Calculated properties

With PBEsol on r2SCAN geometries, we obtain for Pt interstitial migration in TaN [P-62m] (remark: not checked against measurements; may not be converged with the cell's size) a transition-state solution energy of Pt, highest saddle, vs. elemental bulk Pt of 10.72 eV.

With optB86b-vdW on r2SCAN geometries, we obtain for Os interstitial migration in ZrB₂ [P6/mmm] (remark: not checked against measurements; may not be converged with the cell's size) a transition-state solution energy of Os, highest saddle, vs. elemental bulk Os of 12.56 eV.